Compound	Space group	System	Functional	Remark	Result
w-AlN	-	hafnium replacing aluminum paired with sulfur replacing nitrogen (Hf_{Al}–S_{N}), charge 0, spin 1, about C3v symmetry, nucleus: S with 3 Al at 2.19 Å and 1 Hf at 2.40 Å, part of the defect, 2.4 Å from the atom with the most spin	r2SCAN on HSE06 geometries	-	quadrupole coupling eQVzz/h of ³³S 2.35 MHz; net spin on the atom (in its Voronoi cell) 0.181 electrons
BN	F-43m	S on N's site next to a vacancy of N, charge +1, spin 1/2, about Cs symmetry, nucleus: S with 4 B at 1.79 to 1.87 Å, part of the defect, 2.95 Å from the atom with the most spin	HSE06	a lower, rearranged state exists	quadrupole coupling eQVzz/h of ³³S -3.92 MHz; field-gradient asymmetry η 0.36; net spin on the atom (in its Voronoi cell) 0.017 electrons; net s spin on the atom (in its PAW sphere) 0.002 electrons; net p spin on the atom (in its PAW sphere) 0.012 electrons; net d spin on the atom (in its PAW sphere) -0.001 electrons